r2SCAN run on CsTlTcFCl5 (P42mc) finished: energy of formation = -1.45 eV/atom
vdW-DF2 run on MnFePtNi (Pmmm) (remark: doubtful: it includes the strain energy of another functional's geometry) finished: energy of formation = -0.01 eV/atom
r2SCAN run on monoclinic In3S4 (#12) finished: energy of formation = -0.70 eV/atom
PBEsol run on tetragonal ordered PbSe0.5S0.5 (#115) finished: energy of formation = -0.29 eV/atom
MACE-MPA-0 (machine-learned potential) run on trigonal Ti9Zn3CN2 (#164) finished: energy of formation = -0.75 eV/atom
PBEsol run on trigonal PdNi4Cu4In3 (#156) finished: energy of formation = -0.03 eV/atom
RPA@r2SCAN run on W3GaC2 (P63/mmc) finished: energy of formation = 0.14 eV/atom
BEEF-vdW run on orthorhombic Ba2Ca2LiZn (#38) (remark: doubtful: it includes the strain energy of another functional's geometry) finished: energy of formation = -0.08 eV/atom